Simulation summary

At the r²SCAN level, KCrSnS<sub>4</sub> (Pm) (at 300 K) shows a frequency ω at which the normalized cumulative κ<sub>L</sub> of 100 nm grains reaches 50% of 71 1/cm and a frequency ω at which the normalized cumulative κ<sub>L</sub> of 100 nm grains reaches 90% of 203 1/cm.
At the r²SCAN level, YInTeO<sub>6</sub> (P-31c) (at 300 K) shows a frequency ω at which the normalized cumulative κ<sub>L</sub> of 100 nm grains reaches 50% of 82 1/cm and a frequency ω at which the normalized cumulative κ<sub>L</sub> of 100 nm grains reaches 90% of 204 1/cm.